Computed values

r2SCAN+rVV10, averaged at 300 K gives CsInSe2 [I-42d] a mean hole mass of 0.92 mₑ.